First-principles data

When ZnCo2InSe4 (P-42m) is calculated with r2SCAN, the volume is 23.3 Å³/atom.
When CsScI₃ (P6₃/mmc, hexagonal) is calculated with HSE06, the theoretical least direct gap is 1.60 eV.
We ran r²SCAN+rVV10 on Mg₂(OH)₃Cl (Pm, monoclinic) and found that its formation energy is -1.95 eV/atom. In the lab, (Mg(OH)2)3MgCl2 (phase not stated) shows a formation enthalpy of -3462.2 kJ/mol (298 K).
We ran r2SCAN on ordered Ge₀.₅Si₀.₅H (P3m1, trigonal) and found that its magnetic moment is 0.00 μB/atom.
When Y(BH₄)Br₂ (I222, orthorhombic) (gap: G0W0, wavelength: 589, thickness: 500) is calculated with r²SCAN+rVV10, the theoretical Kane energy of the transition across the least direct gap is 0.06 eV.
We ran r²SCAN+D4 on ZrNbI₅ (P1, triclinic) and found that its magnetic moment is 0.00 μB/atom.
When Mg₂(BO₃)F (Pnma, orthorhombic) is calculated with PBE0, the theoretical band gap is 7.26 eV.
When K₂Hf₂As₂O (I4/mmm, tetragonal) is calculated with r2SCAN, the formation energy is -1.41 eV/atom.